Simulation summary

| crystal | symmetry | case | functional | remark | result |
|---|---|---|---|---|---|
| Zr4RuN2 | Cmcm | Hf substituting for Zr (next to 2 N and 2 Ru), 1 in 16 | HSE | - | density of states N(E) averaged over approximately EF ± 0.4 eV 0.351 states/eV per atom |
| ScHf₂Pt₉ | P4/mmm, no. 123 | - | HSE | - | density of states N(E) averaged over approximately EF ± 0.4 eV 0.289 states/eV per atom |
| Sr₂La₆LiMg₃ | I4mm, no. 107 | - | r²SCAN | - | density of states N(E) averaged over approximately EF ± 0.4 eV 1.232 states/eV per atom; ΔE_mix vs. P4/mmm SrLa₃Mg₂ and P4/mmm SrLa₃Li₂ 0.120 meV atom⁻¹ |
| ZrGa₂Al₃ | C2/c, no. 15 | - | TM | - | density of states N(E) averaged over approximately EF ± 0.4 eV 0.350 states/eV per atom |
| Ir2CuO6 | P42/mnm | S substituting for O (site 1 of 2), 1 in 24 | AM05 | - | density of states N(E) averaged over approximately EF ± 0.4 eV 0.665 states/eV per atom |
| Pt₃Ni₄ | R3̄m, no. 166 | iridium substituting for platinum (next to 3 Ni and 9 Pt), Ir doping level: 16.7% | r²SCAN | - | density of states N(E) averaged over approximately EF ± 0.4 eV 1.023 states/eV per atom; spin polarization ratio near the Fermi energy -41.35 %; net μ_spin per cell 7.436 μ_B; maximum local spin moment 0.998 μ_B |
| ScPd₅Si | P4/mmm, no. 123 | neutral native scandium interstitial, cell size N_atoms = 28 | r²SCAN | - | density of states N(E) averaged over approximately EF ± 0.4 eV 0.173 states/eV per atom |
| FeAl₆ | Cmcm, no. 63 | - | WC | - | density of states N(E) averaged over approximately EF ± 0.4 eV 0.337 states/eV per atom |
| Hf₃Ni₄Ge₂Si₂ | C2/m, no. 12 | - | GGA-PBEsol | - | density of states N(E) averaged over approximately EF ± 0.4 eV 0.367 states/eV per atom |
| Ba₃TaSn₂O₉ | P2/m, no. 10 | neutral barium-site vacancy (site 1 of 2), cell size N_atoms = 30 | r²SCAN | - | density of states N(E) averaged over approximately EF ± 0.4 eV 0.000 states/eV per atom |
| fluorite PuO₂ | - | nitrogen substituting for oxygen, substitution level 1/16 | GGA-PBEsol | doubtful | density of states N(E) averaged over approximately EF ± 0.4 eV 1.131 states/eV per atom; spin polarization ratio near the Fermi energy 100 % |
| Co₂HfSi₂ | I4/mmm, no. 139 | iridium substituting for hafnium, Ir doping level: 20% | MVS | - | density of states N(E) averaged over approximately EF ± 0.4 eV 0.576 states/eV per atom |
| CrGaAl2 | I4/mmm | - | LDA | - | density of states N(E) averaged over approximately EF ± 0.4 eV 0.373 states/eV per atom; maximum local spin moment 2.200 μ_B |
| Sc₄BiSe₃ | Fmmm, no. 69 | - | HSE | - | density of states N(E) averaged over approximately EF ± 0.4 eV 0.422 states/eV per atom |
| Ba₆GaSb₂ | P31m, no. 157 | neutral antimony-site vacancy, cell size N_atoms = 27 | HSE | - | density of states N(E) averaged over approximately EF ± 0.4 eV 0.865 states/eV per atom |
| InCoF6 | R-3 | - | LDA+U | doubtful: the cells may differ in a second way, such as a distortion that only some of them made, so their differences needn't come from the stated change | density of states N(E) averaged over approximately EF ± 0.4 eV 0.343 states/eV per atom |
| TiFeCuAl | F4̄3m, no. 216 | neutral antisite copper on the iron sublattice, cell size N_atoms = 32 | r²SCAN | - | density of states N(E) averaged over approximately EF ± 0.4 eV 0.721 states/eV per atom |
| Mg₄Ag₅AuInHg | P2/m, no. 10 | - | GGA-PBEsol | - | density of states N(E) averaged over approximately EF ± 0.4 eV 0.240 states/eV per atom; highest phonon frequency at q = 0 for the cell used in the calculation 242.8 cm-1; ΔE_mix vs. P2/m Mg₄Ag₆InHg and P2/m Mg₄Au₆InHg -1.747 meV atom⁻¹ |
| Au₂PdSn | I4̄m2, no. 119 | - | vdW-DF2 | - | density of states N(E) averaged over approximately EF ± 0.4 eV 0.447 states/eV per atom |
| TiAl2 | Cmmm | Mn substituting for Al (site 1 of 3), 1 in 24 | HSE | - | density of states N(E) averaged over approximately EF ± 0.4 eV 0.356 states/eV per atom; spin polarization ratio near the Fermi energy -2.22 %; maximum local spin moment 4.136 μ_B |
| Ti₄MoSi₃ | Cmmm, no. 65 | neutral interstitial hydrogen atom, cell size N_atoms = 32 | GGA-PBEsol | - | density of states N(E) averaged over approximately EF ± 0.4 eV 0.754 states/eV per atom |
| Mo₄Ni₃ | P6/mmm, no. 191 | - | r²SCAN | - | density of states N(E) averaged over approximately EF ± 0.4 eV 1.102 states/eV per atom |
| TaB₂ | P3̄m1, no. 164 | barium substituting for tantalum, substitution level 1/18 | mBEEF | - | density of states N(E) averaged over approximately EF ± 0.4 eV 0.295 states/eV per atom |
| FeCoHfSi₂ | I4̄m2, no. 119 | - | LDA | - | density of states N(E) averaged over approximately EF ± 0.4 eV 0.582 states/eV per atom |